The reaction Si* + 2 B(CH3)3(g) → [2 B in Si's place, with 2 CH3 adsorbed]* + Si(CH3)4(g) at a top Si atom (originally bonded to 4 O) on a-SiO2 carrying 1.4 free OH nm⁻² (1.45 nm² surface cell) was studied in rev-vdW-DF2//r²SCAN+rVV10 (remark: not checked against measurements; a state may be metastable; one patch of a glass that a learned potential made; the site is in a strained three-membered ring; the surface is metastable, as it has a lower form), where its energy of reaction for the conversion equals -2.36 eV. the gas-phase dissociative electron attachment e⁻ + GaCl(OiPr) → GaCl⁻ + OiPr was studied in ωB97M-V//ωB97X-D3(BJ) (remark: not checked against measurements), where its thermochemical threshold at 0 K equals 1.29 eV. RuO4 adsorbed on a full inhibitor layer of trimethylamine (bound by NMe3 → C3H8N* + ½ H2; 3.2 per nm²) on pristine Ru(0001) (1.57 nm² supercell) was studied in r²SCAN+rVV10 (remark: not checked against measurements), where its molecular ΔE_ads (negative for binding) equals -4.32 eV. Within detailed balance with unit sticking on r²SCAN+rVV10//rev-vdW-DF2, CpH adsorbed on N-terminated ε-TaN(10-11) (remark: the same calculation in rev-vdW-DF2 missed its lab check on binding energies) is found to have a base-10 logarithm of the desorption rate constant in s⁻¹ at 200 °C of -13.9, a base-10 logarithm of the desorption rate constant in s⁻¹ at 300 °C of -8.2 and a base-10 logarithm of the desorption rate constant in s⁻¹ at 400 °C of -4.3. Within r²SCAN, Co at the Σ5 (310)[001] symmetric tilt grain boundary in fcc Rh (substituting for Rh, 1.09 solute atoms per nm²) is found to have a shortest cobalt-rhodium distance of 2.39 angstrom, a Bader charge of the Co solute of 0.46 e, an additional expansion perpendicular to the boundary plane vs. the clean boundary of -0.03 angstrom and a m_Co, magnetic moment of the Co solute of 2.13 μB. BCl3 adsorbed on amorphous Al2O3 surface with an OH density of 7.2 nm⁻² (1.11 nm² supercell) was studied in transition-state theory on rev-vdW-DF2//r²SCAN+rVV10 (remark: not checked against measurements; includes a surface proton's move; one patch of a glass that a learned potential made; the slab has a lower form), where its Arrhenius E_des for intact molecular desorption at 250 °C equals 1.44 eV, its log10 of the rate coefficient for molecular desorption in s⁻¹ at 150 °C equals 0.0, its log10 of the rate coefficient for molecular desorption in s⁻¹ at 250 °C equals 3.3, its log10 of the rate coefficient for molecular desorption in s⁻¹ at 350 °C equals 5.5 and its log10 of the rate coefficient for molecular desorption in s⁻¹ at 450 °C equals 7.1. An O atom (bonded to 1 In, 1 Ga and 2 Zn; 2.70 Å from the defect) at an O vacancy (charge +2; the missing O was bonded to 2 In, 1 Ga and 1 Zn; nearest metals Ga at 2.2 Å, Zn at 2.4 Å, In at 2.4 Å, In at 3.0 Å and Zn at 3.4 Å) in amorphous InGaZnO4 was studied in r²SCAN (remark: such values missed their lab check; a learned potential made the glass; the sign means little, as η is near 1), where its nuclear quadrupole coupling constant C_Q of ¹⁷O equals -3.13 MHz and its asymmetry parameter η of the electric field gradient tensor equals 0.96. Within HSE06 on r²SCAN geometries, a Ga atom (bonded to 4 O; 3.30 Å from the defect) at an O vacancy holding one H (charge +1; as H on metal; the missing O was bonded to 2 Ga and 1 Zn; nearest metals Ga at 1.9 Å, Ga at 2.0 Å, Ga at 3.2 Å, Ga at 3.3 Å and Zn at 3.5 Å) in non-crystalline Ga-Zn oxide of metal composition Ga:Zn = 5:1 (remark: such values missed their lab check; a learned potential made the glass) is found to have a ⁷¹Ga NMR quadrupolar coupling parameter C_Q of -17.4 MHz. Within r²SCAN, Nb-site Os at the energy barrier top for 1/2[1-11] shear on (110) in niobium metal (Nb) [Im-3m, cubic] is found to have a Q_Bader(Os), site nearest the fault plane of -1.84 e, a d_min(Os–X) at the site nearest the fault plane, X = any neighboring atom of 2.679 angstrom, an osmium Bader net charge away from the fault (bulk-like site) of -1.87 e, a distance between Os and its closest neighboring atom, far from the fault of 2.796 angstrom and a ΔV_rel at a site remote from the fault plane of -5.5 Å^3. Within HSEsol, Li on Ga's site in β-Ga2O3 [C2/m] (in its lowest form at each charge) (remark: its two charges lie on unlike sites or axes; not checked against measurements) is found to have a double acceptor level (−/2−) above E_v of 1.56 eV, a rate of change with pressure of E_T − E_V for the (-1/-2) level of 11 meV/GPa and a d(E_C − E_T)/dp, -1/-2 level of 34 meV/GPa. Interstitial N (N_i) in zinc-blende silicon carbide (3C polytype, charge +2, spin 1/2, about C2v symmetry, nucleus: Si with 3 C at 1.83 to 1.86 Å and 1 N at 1.85 Å, 1.85 Å from the atom with the most spin, mean of 2 alike) was studied in DD-PBE0 on HSE06 geometries (remark: the isotropic part lacks core polarization), where its isotropic HFCC of ²⁹Si equals 9.16 MHz and its anisotropic ²⁹Si hyperfine constant b (A∥ = a + 2b) equals -0.26 MHz. Within HSE06 on r²SCAN geometries, an extra In atom in hydrogenated amorphous silicon carbide (SiC:H) with 42% H (q = 0, cell-to-cell mean) (remark: not checked against measurements; the glass is a bond-switching model) is found to have a diffusion barrier for 10 Å of travel starting at the global-minimum site of 1.92 eV. The reaction Si-O + H2S → Si-SH + H-O of one molecule with one Si-O bond in organosilicate glass (SiCOH) with two methyl groups to three Si (modelled as Si27C18O45H54) (at the bond with the lowest transition state found) was studied in r²SCAN on r²SCAN+rVV10 geometries (remark: barely checked against measurements; the glass is a bond-switching model; probably about 0.2 eV too low, to judge by coupled cluster on molecules), where its ΔE‡ relative to the molecule's lowest minimum beside the bond equals 1.80 eV. The etch reaction CoCl2(s) + HI(g) → CoClI(g) + HCl(g) of bulk solid CoCl2 [R-3m] was studied in ωB97M-V//r²SCAN+rVV10 (remark: only r2SCAN+rVV10 has a lab check's verdict), where its overall reaction energy, normalised to the number of atoms removed equals 2.22 eV. Within LC-ωPBE-D3(BJ)/SMD//B3LYP-D4, hydrolytic cleavage of the silicon–nitrogen bond of the SiCN model compound Si(NH2)3-NHCH3 by H3O⁺ in aqueous acid (3 added explicit waters, c(etchant) = 1 mol/L, along the associative path) (remark: this method missed its lab check) is found to have a Gibbs energy change ΔG for forming the prereaction complex from the separated reactants at 25 °C of -38.2 kJ mol⁻¹, a free energy of the Si–O bond-forming transition state TS1 relative to the isolated reactants at 25 °C of -11.9 kJ mol⁻¹, a G(first intermediate, adduct) − G(separated reactants) at 25 °C of -26.5 kJ mol⁻¹, a Gibbs energy ΔG at 25 °C of transition state 2 (3 hydrogen transfers) referenced to infinitely separated reactants of -15.7 kJ mol⁻¹, a relative Gibbs energy of the adduct INT2 (25 °C, separated reactants as zero) of -99.5 kJ mol⁻¹ and a Gibbs free energy change from the isolated reactants to transition state 3 (silicon–nitrogen bond scission) at 25 °C of -53.9 kJ mol⁻¹. Within B2GP-PLYP-D3(BJ)//ωB97X-D3(BJ), the removal of NH3 from gaseous SiCl3(NH3) to leave SiCl3 (remark: not checked against measurements) is found to have a BDE at 0 K of 0.29 eV. A freestanding (100) thin film (t = 0.84 nm) of platinum silicide (PtSi) [Pnma, orthorhombic] (12 atomic layers thick, Si surface and Pt subsurface layers on each side, 0.96 Å apart before relaxation) was studied in PBEsol + non-self-consistent spin-orbit coupling on rescaled r²SCAN geometries, where its electronic density of states at the Fermi energy, N(E_F) equals 0.283 states/(eV atom). Within RPBE on rescaled r²SCAN geometries, the bound B–vacancy pair, with the vacancy on the Ti site, in titanium monosilicide (TiSi) [Pnma, orthorhombic] (remark: not checked against measurements) is found to have a log₁₀ c_v for 50% B trapping at 100 °C (c_v in vacancies per host atom) of -15.8, a log₁₀ c_v for 50% B trapping at 400 °C (c_v in vacancies per host atom) of -9.0 and a log₁₀ c_v for 50% B trapping at 800 °C (c_v in vacancies per host atom) of -5.8. Within ωB97M-V//ωB97X-D3(BJ), the gas-phase reaction Hf(CH3O)(MeCp)2(CH3) + Si(OH)(NH2)3 → Hf(OSi(NH2)3)(MeCp)2(CH3) + CH3OH (second reactant: a molecular model of a silanol on nitride; surface modeled: silicon nitride) is found to have a transmission coefficient κ (Eckart tunneling, highest TS, 100 °C) of 1, a transmission coefficient κ (Eckart tunneling, highest TS, 200 °C) of 1, a transmission coefficient κ (Eckart tunneling, highest TS, 300 °C) of 1 and a transmission coefficient κ (Eckart tunneling, highest TS, 400 °C) of 1. Within r²SCAN+rVV10, a surface Si atom (bonded to H and 3 Si; 0.3 Å below the adsorbate-free surface's top heavy atom) beside reacted HCl (split into Cl (on Si) and H (on Si)) on unpassivated silicon (100) in the p(2×2) tilted-dimer structure (adsorbate coverage of 0.85 per nm²) (remark: other products may be lower) is found to have a bond distance R(Si–H) of 1.49 angstrom, a shortest Si–Si bond of 2.36 angstrom and a maximum bond distance r_max(Si–Si) of 2.41 angstrom. Within harmonic transition-state theory on RPBE//rev-vdW-DF2, the reaction COOH* → CO* + OH* on Ni(111) is found to have a 200 °C forward rate constant, log10(k/s⁻¹) of 9.5, a 300 °C forward rate constant, log10(k/s⁻¹) of 10.3, a 400 °C forward rate constant, log10(k/s⁻¹) of 10.8 and a common logarithm of the rate constant of the back reaction in s⁻¹ per site, at 300 °C and unit coverages of 2.0. Sn diffusion by exchange with a vacancy in zirconium mononitride (ZrN) [Fm-3m, cubic] (substituting for N, as a complex with a vacant N site) was studied in PBEsol on r²SCAN geometries (remark: not checked against measurements; activation energies built on it missed their lab check), where its migration barrier in all three dimensions equals 3.20 eV and its highest saddle-point energy for solute jumps, relative to the most stable solute–vacancy pair equals 2.42 eV. a Ga vacancy near the interface of Al2O3 on GaN(0001) (depth 3.4 Å in GaN, interface 1 = Ga-polar (0001) GaN meeting Al2O3, 4 N nearest neighbours) was studied in TASK (remark: one site in one model; one charge is only metastable; the defect moves or rebonds away from this site; includes a wider rearrangement of the stack; not converged with the cell's size; the same calculation in HSE06 missed its lab check), where its thermodynamic charge transition level ε(+4/+3) referenced to the GaN valence band maximum equals -0.14 eV. MoOCl4 adsorbed on H-precovered Mo(110) with 10.7 H atoms per nm² (surface cell area 1.12 nm²) was studied in rev-vdW-DF2 (remark: an adsorbed state may be short-lived; it may split as it lands), where its shortest bond from adsorbate Mo to surface Mo equals 2.54 angstrom, its minimum bond length from adsorbed-species chlorine to surface molybdenum equals 2.56 angstrom, its minimum bond length from adsorbed-species oxygen to surface molybdenum equals 2.07 angstrom, its longest Mo-Cl bond length in the adsorbate equals 2.54 angstrom and its Mo–O bond length in the adsorbate equals 2.15 angstrom. An O atom (bonded to 1 In and 3 Zn; 2.97 Å from the defect) at an O vacancy (charge +2; the missing O was bonded to 1 In and 3 Zn; nearest metals In at 2.3 Å, Zn at 2.4 Å, Zn at 2.5 Å, Zn at 2.7 Å and Zn at 3.3 Å) in amorphous In-Zn oxide (In:Zn = 1:2) was studied in HSE06 on r²SCAN geometries (remark: such values missed their lab check; a learned potential made the glass; the sign means little, as η is near 1), where its nuclear quadrupole coupling constant C_Q of ¹⁷O equals -1.42 MHz. Ru on Hf's site in monoclinic HfO2 [P21/c] (charge -1, spin 1/2, about C1 symmetry, nucleus: O with 3 Hf at 2.08 to 2.13 Å, 2.66 Å from the atom with the most spin) was studied in DD-PBE0 on HSE06 geometries, where its ¹⁷O isotropic hyperfine coupling constant equals -25.5 MHz, its uniaxial hyperfine constant b of the oxygen-17 nucleus (A∥ = a + 2b) equals -6.89 MHz, its quadrupolar coupling constant χ of oxygen-17 equals 1.44 MHz and its spin-up minus spin-down electron count in the atom's Voronoi cell equals 0.045 electrons. a single Mo adatom on Co(0001) with Cu in a quarter of its top layer was studied in transition-state theory on RPBE (remark: not checked against measurements; functionals disagree on its spin; the added element's arrangement is assumed; the prefactor is assumed, and may be tenfold off), where its rate constant k_ex(25 °C) per path for exchange with a surface atom equals 1.1e-13 s⁻¹, its rate constant k_ex(100 °C) per path for exchange with a surface atom equals 1.7e-08 s⁻¹, its rate constant k_ex(250 °C) per path for exchange with a surface atom equals 0.013 s⁻¹ and its rate constant k_ex(400 °C) per path for exchange with a surface atom equals 24 s⁻¹. Be on Si's site in zinc-blende GeSi [F-43m] (ordered model, charge -2, no free-carrier scattering, 1e20 defects/cm³) was studied in HSE06 (partly with r²SCAN force constants) + T-matrix and Boltzmann transport (remark: the same calculation in r2SCAN missed its lab check on dopants that give free carriers; the change in the bonds probably reaches beyond the atoms calculated; the real, disordered material conducts heat much less well), where its LTC at room temperature with the defect modelled solely by its mass difference ΔM equals 123 W/(m·K) and its lattice thermal conductivity κ_L at room temperature including only the force-constant perturbation of the defect equals 101 W/(m·K). gaseous Co(NH2NH)(CO)3 was studied in PBE0-D3(BJ)//ωB97X-D3(BJ), where its relative energy of the triplet state (singlet taken as zero) equals 32.8 kJ mol⁻¹. An O atom (bonded to 3 In; to 4 In without the defect; 3.09 Å from the defect) at interstitial H (charge -1; as H on metal; nearest metals Ga at 1.5 Å, In at 2.3 Å, In at 2.5 Å, In at 3.3 Å and Ga at 3.4 Å) in non-crystalline In-Ga oxide of metal composition In:Ga = 3:1 was studied in HSE06 on r²SCAN geometries (remark: such values missed their lab check; a learned potential made the glass; usually not the lowest form at this charge; includes a lasting rearrangement of the glass), where its nuclear quadrupole coupling constant C_Q of ¹⁷O equals 3.68 MHz. Within PBEsol on r²SCAN geometries, Rh on Ru's site in amorphous Ru70Ta30 (mean over sites) (remark: not checked against measurements; a learned potential made the glass; sites were chosen for an easy hop of the host's atom) is found to have a defect-pair binding energy with a neighbouring V_Ru (positive: attractive, negative: repulsive) of 0.06 eV and a migration energy for exchange with a neighbouring Ru vacancy of 0.31 eV. N on P's site in zinc-blende BP [F-43m] (with the pure elements as reservoirs) was studied in HSE (remark: not checked against measurements), where its defect formation energy E^f for a mid-gap Fermi level equals 1.65 eV, its favoured charge state with the Fermi energy at the middle of the band gap equals 0.00 e and its E_f(q = 0, E_F = E_VBM) equals 1.65 eV.